Simulation summary

TaZr₇N₈ [Fm3̄m] by r2SCAN meta-GGA => volume per atom 11.8 Å³ per atom
SnTiTl₄O₆ [P1̄] by r2SCAN+U => ρ_calc 8.76 g/cm3, formation energy with respect to competing phases 29 meV/atom